Q: What does r²SCAN+rVV10 give for stannite CuZn2GaSe4 (I-42m)?
A: The crystallographic density Dx is 5.48 g/cm^3, the signed distance to the hull of all other phases (positive above) is 4 meV/atom and the cohesive energy (E_coh) is 3.36 eV/atom.

Q: What does r2SCAN meta-GGA give for TlAu3Li6 (P21/m)?
A: The crystallographic density Dx is 8.58 g/cm^3, the signed distance to the hull of all other phases (positive above) is 7 meV/atom, the cohesive energy (E_coh) is 2.61 eV/atom and the Fermi-level density of states is 0.25 per eV per atom.

Task: estimate the r2SCAN meta-GGA result for Ti2CaN3 (Immm).
Answer: crystallographic density Dx 4.55 g/cm^3, cohesive energy (E_coh) 5.92 eV/atom and Fermi-level density of states 0.304 per eV per atom

Q: What does r²SCAN+rVV10 give for Pb2As3O6Br (P21/m)?
A: The crystallographic density Dx is 6.10 g/cm^3, the signed distance to the hull of all other phases (positive above) is -12 meV/atom and the cohesive energy (E_coh) is 4.18 eV/atom.

Q: What does r²SCAN+rVV10 give for ordered CaTe0.75S0.25 (P-4m2)?
A: The crystallographic density Dx is 3.28 g/cm^3, the signed distance to the hull of all other phases (positive above) is 300 meV/atom and the cohesive energy (E_coh) is 4.20 eV/atom.

Q: What does r²SCAN+rVV10 give for Cu2Y5Te2 (Cmce)?
A: The crystallographic density Dx is 5.93 g/cm^3, the signed distance to the hull of all other phases (positive above) is 28 meV/atom, the cohesive energy (E_coh) is 4.68 eV/atom and the Fermi-level density of states is 0.67 per eV per atom.

Experiment gives ZnCu2GeTe4 (I-42m) a density of 6.067 g/cm³ (stannite, 300 K, X-ray).
Q: What does r²SCAN+rVV10 give for ZnCu2GeTe4 (I-42m)?
A: The crystallographic density Dx is 6.02 g/cm^3, the signed distance to the hull of all other phases (positive above) is 14 meV/atom, the cohesive energy (E_coh) is 3.21 eV/atom and the Fermi-level density of states is 0.04 per eV per atom.

Task: estimate the vdW-DF-cx result for AsTeSe4 (C2/m).
Answer: crystallographic density Dx 5.91 g/cm^3, signed distance to the hull of all other phases (positive above) 49 meV/atom and Fermi-level density of states 0.41 per eV per atom